First-principles data

La6IrSn2 (P-62m) | PET-OMat-S (machine-learned potential) (remark: without LO-TO splitting) | maximum zone-center phonon frequency (no LO-TO splitting) 119 cm⁻¹